Calculated properties

formula	symmetry	case	method	result
RbAsOF<sub>2</sub>	P2<sub>1</sub>2<sub>1</sub>2<sub>1</sub>	-	r²SCAN	net magnetization 0.00 Bohr magnetons per atom
WMo<sub>2</sub>Re	Fm-3m	(331) facet	r²SCAN	electron work function 4.40 eV